Computed values

formula & symmetry & theory & fundamental gap from vertex-corrected quasiparticle self-consistent GW [eV] & lowest direct QP bandgap (QSGW incl. vertex correction) [eV] \\
\hline
ordered LiGaTe0.5S1.5 & C2 & QSGW with the vertex & 4.23 & 4.23 \\